{"compound": "bare α-Al2O3(0001) slab", "system": "ordered monolayer of the thiol C12H10S (R-SH → RS* + H*, R = biphenyl-4-yl, H* on a surface anion), 5.11 molecules per nm², 2 per cell", "method": "r²SCAN+rVV10 on rev-vdW-DF2 geometries", "remark": "not checked against measurements", "reaction energy per molecule (from the uncoated surface and the gas, negative if favourable) [eV]": -2.00}
{"compound": "ordered InAs0.25P0.75", "space_group": "No. 215", "system": "F(P) defect, an ordered alloy", "method": "r²SCAN+rVV10", "distance from the F atom to its nearest neighbour, In (charge +2) [Å]": 2.25, "displacement of the F atom from the lattice site (charge +2) [Å]": 0.67, "distance from the F atom to its nearest neighbour, In (charge 0) [Å]": 2.21, "displacement of the F atom from the lattice site (charge 0) [Å]": 1.13}